| Crystal | System | Theory | Remark | Infrared intensity gained (per cell, as that of one line of the same height) [km/mol] |
|---|---|---|---|---|
| α-cristobalite SiO₂(101) with a single-silanol density of 4.9 nm⁻² | gain peak (mostly the antisymmetric C-H stretch of CH3 bonded to O) in the infrared difference spectrum (after less before, reacting groups only, field normal to the surface, 20 cm-1 line width) of the step O-HfCl3* + MeOH → O-HfCl2(OMe)* + HCl (earlier: HfCl4 binds at O-H and loses Cl as HCl), 1.6 nm² surface cell | r²SCAN+rVV10 | not checked against measurements; the product may have lower forms | 9.1 |